First-principles data

1. alpha-aluminum oxide (R-3c, No. 167), N$_{O}$–Ga$_{Al}$ complex, global-minimum configuration found for each charge state: HSE (remark: not checked against measurements) relaxation volume (charge -1, Fermi level at the valence band top) 6.1 Å³, relaxation volume (charge -1, Fermi level at the conduction band bottom) -2.1 Å³, slope of the formation energy with tensile biaxial strain in the (001) plane (charge -1, Fermi level at the valence band top) -251 meV/%, slope of the formation energy with tensile strain under uniaxial stress along [100] (charge -1, Fermi level at the valence band top, minimum over orientations) -96 meV/%, slope of the formation energy with tensile strain under uniaxial stress along [100] (charge -1, Fermi level at the valence band top, maximum over orientations) -78 meV/%